Calculated properties

Formula; Symmetry; Case; Functional; Formation energy per atom [eV per atom]
Cu₃₂Ga₁₅SbSc₁₆; Im3̄m, no. 229; ISPIN = 1; r2SCAN; -0.4
orthorhombic lanthanum dititanate; Cmc2₁, no. 36; -; r2SCAN; -3.6
BiLi₈Sb₂; Immm, no. 71; -; r2SCAN+rVV10; -0.7
Bi10Se3; R-3m; -; HSE06+D3; -0.2
GeMn₁₆O₄₈Si₁₅; P1, no. 1; -; r2SCAN+U; -2.7
CaLi₂O₂; P3̄m1, no. 164; -; HSE06; -2.3
Co₁₆Si₇Ta₆; Fm3̄m, no. 225; -; r2SCAN; -0.5
BiCuOTe; P4/nmm; -; r2SCANh; -0.6
Mo₄Ta₅; I4/mmm, no. 139; -; r2SCAN; -0.2
melilite-type Ba₂CuGe₂O₇; -; -; HSE06; -2.1
Ca₂O₆RuTi; P2₁/c, no. 14; -; r2SCAN; -2.8
Ge₃Hf₃Zr₂; P6₃/mcm, no. 193; -; r2SCAN; -0.8
Co₄Ir; I4/m, no. 87; -; r2SCAN; 0.0
CuC₃N₃H₄Cl; P1̄, no. 2; -; r2SCAN+rVV10; -0.1
Fe6Ti4O15; P-1; -; r2SCAN+U; -2.4
Bi₂OS₂; P4/nmm, no. 129; -; r2SCAN+rVV10; -0.8
Th5GeS4; Immm; -; r2SCAN; -1.8
Cu₂FeS₈Sn₃; R3̄m, no. 166; -; r2SCAN+rVV10; -0.5
Ba4BiS2; Cmcm; -; LDA; -1.6
GeHfNi₂; Cmcm, no. 63; -; r2SCAN; -0.6
NiTi₃Zn₂; P4/mmm, no. 123; -; r2SCAN+rVV10; -0.3
Co₄MnTa; F4̄3m, no. 216; -; r2SCAN; -0.2
Co₂Er₂Fe; Cmce, no. 64; -; r2SCAN; -0.1
Cr₆DyGe₆; Amm2, no. 38; -; r2SCAN; -0.2
AsCaFeO₅; P1̄, no. 2; -; r2SCAN+U; -2.2
AlCa₃N₃; P2₁/c, no. 14; -; r2SCAN+rVV10; -1.3
GaMgRu; I4mm, no. 107; -; r2SCAN; -0.3
Al15Sn8NbO32; P1; -; r2SCAN; -2.6
AlN₃₂Sc₃₂; P4̄3m, no. 215; ISPIN = 1; r2SCAN; -2.1
HfN₂Y; R3̄m, no. 166; -; LDA; -2.1
Bi₂Li₃Rh₂; R3̄m, no. 166; -; r2SCAN; -0.4
Ba₃O₁₂SrTi₄; I4mm, no. 107; -; r2SCAN+rVV10; -3.5